First-principles data

Calculations on orthorhombic AlGaInP3 (No. 44) (+2% biaxial strain in the (001) plane) with PBE+D3(BJ) yield a calculated E_g of 1.37 eV. With DFT-r2SCAN, we obtain for Nb3VO8 (Cmmm) (+2.4% uniaxial strain along [001], other dimensions held) a calculated E_g of 0.00 eV. Calculations on Hg2SSe (P3m1) (-1.5% biaxial strain in the (0001) plane) with DFT-PBE yield a calculated E_g of 0.00 eV. Calculations on delta2-MoN (+0.5% biaxial strain in the (0001) plane) with DFT (LDA) yield a calculated E_g of 0.00 eV. Experimentally, unstrained MoN (hexagonal, ordered, P63mc) has a band gap of 0 eV (a metal, no gap). With DFT-PBE, we obtain for monoclinic Ti2BiNaO6 (No. 12) (+2% biaxial strain in the (100) plane) a calculated E_g of 2.79 eV. In the lab, unstrained Na0.5Bi0.5TiO3 (alloy, R3c) shows an optical gap of 3.03 eV (ceramic, UV-visible). With DFT-HSE06, we obtain for monoclinic FePS3 (No. 12) (+1.2% biaxial strain in the (001) plane) (remark: not the ground state) a calculated E_g of 2.67 eV. With rSCAN, we obtain for a 2D sheet of GaIn4AlTe3Se3 (+0.75% biaxial strain in its plane) a calculated E_g of 1.74 eV. With HSE06@PBE, we obtain for monoclinic Ta2HfCaO8 (No. 3) (-2.4% uniaxial strain along [001], other dimensions held) a calculated E_g of 6.00 eV. Calculations on γ-CuI (F-43m) (-0.75% biaxial strain in the (111) plane) with DFT-PBEsol yield a calculated E_g of 1.21 eV. Measurements on unstrained CuI (F-43m) find a band gap of 2.95 eV (298 K). With HSE06@PBE, we obtain for orthorhombic H2SeO4 (No. 19) (+1% uniaxial strain along [010]) a calculated E_g of 5.67 eV. With DFT-PBEsol, we obtain for tetragonal Ti2ZnCaO6 (No. 123) a calculated E_g of 0.90 eV. Calculations on rhombohedral SiC (No. 160) with HSE06@PBE yield a calculated E_g of 2.18 eV. Measurements on SiC (phase not stated) find a band gap of 2.3 eV (298 K, one of two polymorphs). With PBE+D3(BJ), we obtain for trigonal ReHf3S4Se4 (No. 156) (at 4 GPa) a calculated E_g of 0.00 eV. Calculations on hexagonal PdCoMn2 (No. 187) with DFT-PBE (remark: not the ground state) yield a calculated E_g of 0.00 eV. Calculations on Cd2PI (R3m) (+0.75% biaxial strain in the (0001) plane) with mBJ yield a calculated E_g of 0.96 eV. With DFT-PBE, we obtain for rhombohedral Ti3Sc4O12 (No. 148) a calculated E_g of 2.65 eV.